Calculated properties

HgCd₃Te₄ [P4̄3m, No. 215]
functional: HSE06
computed direct band gap: 1.12 eV
experiment: Cd0.75Hg0.25Te (alloy, F-43m): optical gap 1.03 eV (film, electrodeposited, annealed at 300 C, optical absorption)

Hf2SnO5 [C2/c]
functional: HSE06
computed direct band gap: 3.60 eV
theoretical density: 8.55 g cm⁻³

WTeO₆ [R3̄, No. 148]
functional: r²SCAN+U+rVV10
computed direct band gap: 3.08 eV
computed band gap with SOC: 2.56 eV

iron(II) metasilicate [C2/c, No. 15]
functional: r²SCAN+U
computed direct band gap: 2.60 eV

silver metaborate [Cc, No. 9]
functional: r²SCANh
computed direct band gap: 2.52 eV
computed band gap with SOC: 2.44 eV
theoretical density: 4.30 g cm⁻³
energy above the convex hull of competing phases: 65 meV atom⁻¹

orthorhombic silver aluminium oxide
functional: HSE06
computed direct band gap: 2.60 eV
theoretical density: 5.39 g cm⁻³
energy above the convex hull of competing phases: 43 meV atom⁻¹

CdZn4Be3Se8 [P1]
functional: HSE06
computed direct band gap: 2.94 eV

Li₂CuPO₄ [P3₂21, No. 154]
functional: HSE06
computed direct band gap: 4.47 eV
theoretical density: 3.28 g cm⁻³
energy above the convex hull of competing phases: 66 meV atom⁻¹

LuRhO₃ [R3̄, No. 148]
functional: HSE06
computed direct band gap: 3.55 eV
experiment: LuRhO3 (Pnma): band gap 2.2 eV

BaLaAlTiO₆ [Pmmm, No. 47]
functional: HSE06
computed direct band gap: 3.80 eV
computed band gap with SOC: 3.78 eV

Chevrel-phase MgMo₃Se₄ [P1̄, No. 2]
functional: r²SCANh
computed direct band gap: 2.07 eV
computed band gap with SOC: 1.94 eV
theoretical density: 6.27 g cm⁻³
energy above the convex hull of competing phases: -22 meV atom⁻¹

K₂TaNbO₄ [Pmma, No. 51]
functional: r²SCAN+rVV10
computed direct band gap: 1.79 eV

Na2LiTlP2O7 [C2221]
functional: HSE06
computed direct band gap: 5.54 eV

BaCaLuHO₃ [Pnma, No. 62]
functional: HSE06
computed direct band gap: 4.75 eV
computed band gap with SOC: 4.72 eV

Ba₁₀(O₂)(PO₄)₆ [P1̄, No. 2]
functional: PBE0
computed direct band gap: 5.25 eV
theoretical density: 4.75 g cm⁻³
energy above the convex hull of competing phases: -6 meV atom⁻¹

ScAlO3 [R3c]
functional: HSEsol
computed direct band gap: 6.85 eV
theoretical density: 4.17 g cm⁻³
energy above the convex hull of competing phases: 53 meV atom⁻¹
experiment: ScAlO3 (perovskite, Pnma): density 4.28 g/cm³

CdGeTeO6 [P312]
functional: HSE06
computed direct band gap: 4.25 eV

Cs₂NaLuH₆ [Fm3̄m, No. 225]
functional: HSE06
computed direct band gap: 4.23 eV
computed band gap with SOC: 4.18 eV

InClF₂ [C222₁, No. 20]
functional: r2SCAN
computed direct band gap: 3.24 eV

Gd₂UO₆ [P3̄m1, No. 164]
functional: HSE06
computed direct band gap: 3.78 eV
theoretical density: 9.15 g cm⁻³
energy above the convex hull of competing phases: -34 meV atom⁻¹

Mg₅V₄O₉ [P3̄1m, No. 162]
functional: HSE06
computed direct band gap: 3.13 eV

NaLi4CuAs2 [R3m]
functional: HSE06
computed direct band gap: 1.49 eV
computed band gap with SOC: 1.42 eV

KBiO3 [P-3c1]
functional: HSE06
computed direct band gap: 2.82 eV
theoretical density: 5.73 g cm⁻³

Al₃BN₄ [Cm, No. 8]
functional: HSE06
computed direct band gap: 5.31 eV